* alpha-Si3N4 [P31c], interstitial Al: r2SCAN closest aluminum–nitrogen distance, charge state -5 1.81 angstrom